zinc-blende gallium arsenide, substitutional Si impurity at the Ga site (Si_Ga), charge +1, no free-carrier scattering by PBEsol (partly with r2SCAN force constants) + T-matrix and Boltzmann transport (remark: the same calculation in r2SCAN missed its lab check on dopants that give free carriers; the defect's scattering is probably a little low) -> number density of defects degrading the 300 K lattice thermal conductivity by 10% 5.8e+19 cm^-3